Compound; Space group; Theory; Result
2H-AgAlO₂; -; DFT (r2SCAN); "LTC in the direction of easiest heat flow at 300 K from the phonon Boltzmann equation at the r2SCAN level 44.73 W/(m·K); κ_L(isotopically pure)/κ_L(natural) − 1 (r2SCAN, 300 K) 1.47 %"
LiGe₃SbTe₅; R3m; DFT (r2SCAN); LTC in the direction of easiest heat flow at 300 K from the phonon Boltzmann equation at the r2SCAN level 1.11 W/(m·K)